Computed values

formula  case  theory  remark  result
aqueous [In(C5H5N)(H2O)5]³⁺  octahedral, singlet, ligand bound by 1 ring N; ligand, in any protonation state: pyridine  ωB97M-V/SMD//B3LYP-D4 with no outer waters  -  energy of the highest occupied molecular orbital -10.319 eV; lowest unoccupied molecular orbital (LUMO) energy (state may be diffuse) -0.147 eV; Gibbs energy of solvation in a continuum solvent -1793.7 kJ mol⁻¹; dipole moment about the center of mass 12.87 D
[Ce(SO4)2(H2O)6]⁻ anion in water  tricapped trigonal prismatic, doublet, ligand bound by 3 sulfuryl O; ligand, in any protonation state: sulfate  ωB97M-V/SMD//B3LYP-D4 with no outer waters  -  energy of the highest occupied molecular orbital -8.703 eV; lowest unoccupied molecular orbital (LUMO) energy (state may be diffuse) 0.409 eV; Gibbs energy of solvation in a continuum solvent -610.8 kJ mol⁻¹; dipole moment about the center of mass 32.71 D
aqueous C5H8O2  singlet, protonated at C; ligand, in any protonation state: acetylacetonate  ωB97M-V/SMD//B3LYP-D4 with no outer waters  -  energy of the highest occupied molecular orbital -9.901 eV; lowest unoccupied molecular orbital (LUMO) energy (state may be diffuse) 1.082 eV; Gibbs energy of solvation in a continuum solvent -44.2 kJ mol⁻¹; dipole magnitude 7.40 D
aqueous [Sn(C2H4O7P2)(H2O)2]²⁻ ion  distorted seesaw, singlet, ligand bound by 2 phosphoryl O, protonated at alcohol O; ligand, in any protonation state: 1-hydroxyethane-1,1-diphosphonate  ωB97M-V/SMD//B3LYP-D4 with no outer waters  -  energy of the highest occupied molecular orbital -9.143 eV; lowest unoccupied molecular orbital (LUMO) energy (state may be diffuse) 0.934 eV; Gibbs energy of solvation in a continuum solvent -854.0 kJ mol⁻¹; dipole moment about the center of mass 17.89 D
Al(NO3)(H2O)5²⁺ (aq)  octahedral, singlet, ligand bound by 1 O; ligand, in any protonation state: nitrate  ωB97M-V/SMD//B3LYP-D4 with no outer waters  -  energy of the highest occupied molecular orbital -11.185 eV; lowest unoccupied molecular orbital (LUMO) energy (state may be diffuse) 0.276 eV; Gibbs energy of solvation in a continuum solvent -1062.6 kJ mol⁻¹; dipole moment about the center of mass 23.34 D
[Co(C2H4NO2)2(H2O)2] in water  octahedral, quartet, ligand bound by 2 amine N and 2 carboxyl O; ligand, in any protonation state: glycinate  ωB97M-V/SMD//B3LYP-D4 with no outer waters  -  energy of the highest occupied molecular orbital -9.022 eV; lowest unoccupied molecular orbital (LUMO) energy (state may be diffuse) 0.653 eV; Gibbs energy of solvation in a continuum solvent -262.7 kJ mol⁻¹; dipole magnitude 22.04 D
[La(NH3)(H2O)7]³⁺ complex in water  square antiprismatic, singlet  ωB97M-V/SMD//B3LYP-D4 with no outer waters  -  energy of the highest occupied molecular orbital -11.494 eV; lowest unoccupied molecular orbital (LUMO) energy (state may be diffuse) 0.189 eV; Gibbs energy of solvation in a continuum solvent -1807.5 kJ mol⁻¹; dipole moment about the center of mass 6.70 D
[WO3(OH)]⁻ anion in water  singlet tetrahedral complex  ωB97M-V/SMD//B3LYP-D4 with no outer waters  -  energy of the highest occupied molecular orbital -10.281 eV; lowest unoccupied molecular orbital (LUMO) energy (state may be diffuse) 0.870 eV; Gibbs energy of solvation in a continuum solvent -296.2 kJ mol⁻¹; dipole moment about the center of mass 5.67 D
[Ta(C2H2O3)(OH)3(H2O)] in water  distorted octahedral, singlet, ligand bound by 1 alcohol O and 1 carboxyl O; ligand, in any protonation state: glycolate  ωB97M-V/SMD//B3LYP-D4 with no outer waters  -  energy of the highest occupied molecular orbital -10.156 eV; lowest unoccupied molecular orbital (LUMO) energy (state may be diffuse) 0.698 eV; Gibbs energy of solvation in a continuum solvent -155.9 kJ mol⁻¹; dipole magnitude 10.25 D
aqueous [WO2(HPO4)(OH)2(H2O)]²⁻ ion  distorted octahedral, singlet, ligand bound by 1 phosphoryl O, protonated at phosphoryl O; ligand, in any protonation state: phosphate  ωB97M-V/SMD//B3LYP-D4 with no outer waters  -  energy of the highest occupied molecular orbital -9.752 eV; lowest unoccupied molecular orbital (LUMO) energy (state may be diffuse) 0.874 eV; Gibbs energy of solvation in a continuum solvent -818.7 kJ mol⁻¹; dipole moment about the center of mass 11.54 D
aqueous [Si(C3H2O4)(OH)4]²⁻  trigonal bipyramidal, singlet, ligand bound by 1 carboxyl O; ligand, in any protonation state: malonate  ωB97M-V/SMD//B3LYP-D4 with no outer waters  -  energy of the highest occupied molecular orbital -9.514 eV; lowest unoccupied molecular orbital (LUMO) energy (state may be diffuse) 0.880 eV; Gibbs energy of solvation in a continuum solvent -791.7 kJ mol⁻¹; dipole moment about the center of mass 7.03 D
In(CH3N5)(OH)(H2O)4²⁺ (aq)  octahedral, singlet, ligand bound by 1 ring N, protonated at ring N; ligand, in any protonation state: 5-aminotetrazolate  ωB97M-V/SMD//B3LYP-D4 with no outer waters  -  energy of the highest occupied molecular orbital -9.763 eV; lowest unoccupied molecular orbital (LUMO) energy (state may be diffuse) 0.042 eV; Gibbs energy of solvation in a continuum solvent -901.5 kJ mol⁻¹; dipole moment about the center of mass 9.35 D
aqueous [SnCl3(OH)]²⁻ ion  singlet, see-saw structure  ωB97M-V/SMD//B3LYP-D4 with no outer waters  -  energy of the highest occupied molecular orbital -7.885 eV; lowest unoccupied molecular orbital (LUMO) energy (state may be diffuse) 0.830 eV; Gibbs energy of solvation in a continuum solvent -721.5 kJ mol⁻¹; dipole moment about the center of mass 5.13 D
C3H8NO2 monocation in an aqueous medium  singlet, protonated at amine N and carboxyl O; ligand, in any protonation state: L-alaninate  ωB97M-V/SMD//B3LYP-D4 with no outer waters  -  energy of the highest occupied molecular orbital -11.170 eV; lowest unoccupied molecular orbital (LUMO) energy (state may be diffuse) 0.853 eV; Gibbs energy of solvation in a continuum solvent -316.4 kJ mol⁻¹; dipole moment about the center of mass 7.42 D
aqueous [MoO2F2(OH)2]³⁻ ion  distorted octahedral, S = 1/2  ωB97M-V/SMD//B3LYP-D4 with no outer waters  -  energy of the highest occupied molecular orbital -6.468 eV; lowest unoccupied molecular orbital (LUMO) energy (state may be diffuse) 1.107 eV; Gibbs energy of solvation in a continuum solvent -1940.2 kJ mol⁻¹; dipole moment about the center of mass 2.67 D
[Cr(C3H2O4)(H2O)4]⁺(aq)  octahedral, quartet, ligand bound by 2 carboxyl O; ligand, in any protonation state: malonate  ωB97M-V/SMD//B3LYP-D4 with no outer waters  -  energy of the highest occupied molecular orbital -10.242 eV; lowest unoccupied molecular orbital (LUMO) energy (state may be diffuse) 0.151 eV; Gibbs energy of solvation in a continuum solvent -495.0 kJ mol⁻¹; dipole moment about the center of mass 21.82 D
[SiO(C2H5O2)(OH)2]⁻ anion in water  tetrahedral, singlet, ligand bound by 1 alcohol O, protonated at alcohol O; ligand, in any protonation state: ethylene glycol  ωB97M-V/SMD//B3LYP-D4 with no outer waters  -  energy of the highest occupied molecular orbital -9.417 eV; lowest unoccupied molecular orbital (LUMO) energy (state may be diffuse) 0.852 eV; Gibbs energy of solvation in a continuum solvent -296.5 kJ mol⁻¹; dipole moment about the center of mass 8.10 D
aqueous [MoF4(OH)2]²⁻ ion  six-coordinate octahedral, total spin 1  ωB97M-V/SMD//B3LYP-D4 with no outer waters  -  energy of the highest occupied molecular orbital -7.705 eV; lowest unoccupied molecular orbital (LUMO) energy (state may be diffuse) 0.605 eV; Gibbs energy of solvation in a continuum solvent -879.0 kJ mol⁻¹; dipole moment about the center of mass 5.04 D
aqueous [YF4(OH)(H2O)2]²⁻ ion  PBPY-7, singlet  ωB97M-V/SMD//B3LYP-D4 with no outer waters  -  energy of the highest occupied molecular orbital -9.919 eV; lowest unoccupied molecular orbital (LUMO) energy (state may be diffuse) 0.761 eV; Gibbs energy of solvation in a continuum solvent -880.3 kJ mol⁻¹; dipole moment about the center of mass 4.96 D
aqueous [La(HO2)(H2O)7]²⁺  distorted capped square antiprismatic, singlet, ligand bound by 1 O and 1 OH, protonated at coordinated O; ligand, in any protonation state: peroxide  ωB97M-V/SMD//B3LYP-D4 with no outer waters  -  energy of the highest occupied molecular orbital -9.506 eV; lowest unoccupied molecular orbital (LUMO) energy (state may be diffuse) 0.287 eV; Gibbs energy of solvation in a continuum solvent -959.5 kJ mol⁻¹; dipole moment about the center of mass 10.71 D
[Ru(OH)2(H2O)4] in water  dist. oct., spin mult. 1  ωB97M-V/SMD//B3LYP-D4 with no outer waters  -  energy of the highest occupied molecular orbital -7.134 eV; lowest unoccupied molecular orbital (LUMO) energy (state may be diffuse) 0.586 eV; Gibbs energy of solvation in a continuum solvent -152.3 kJ mol⁻¹; dipole magnitude 6.03 D
[Ru(HO2)(H2O)5]³⁺ complex in water  octahedral, triplet, ligand bound by 1 O, protonated at O; ligand, in any protonation state: peroxide  ωB97M-V/SMD//B3LYP-D4 with no outer waters  a structure keeps a stray imaginary mode; a ligand is largely a radical, so the oxidation state is only formal  energy of the highest occupied molecular orbital -11.072 eV; lowest unoccupied molecular orbital (LUMO) energy (state may be diffuse) -2.468 eV; Gibbs energy of solvation in a continuum solvent -1967.3 kJ mol⁻¹; dipole moment about the center of mass 5.31 D
aqueous [CdCl3(H2O)3]⁻  distorted octahedral, singlet  ωB97M-V/SMD//B3LYP-D4 with no outer waters  -  energy of the highest occupied molecular orbital -9.582 eV; lowest unoccupied molecular orbital (LUMO) energy (state may be diffuse) 0.578 eV; Gibbs energy of solvation in a continuum solvent -270.3 kJ mol⁻¹; dipole moment about the center of mass 9.46 D
Mn(C2H3N3)(H2O)5²⁺ (aq)  octahedral, sextet, ligand bound by 1 ring N, protonated at ring N; ligand, in any protonation state: 1,2,4-triazole  ωB97M-V/SMD//B3LYP-D4 with no outer waters  -  energy of the highest occupied molecular orbital -9.607 eV; lowest unoccupied molecular orbital (LUMO) energy (state may be diffuse) 0.390 eV; Gibbs energy of solvation in a continuum solvent -794.1 kJ mol⁻¹; dipole moment about the center of mass 4.30 D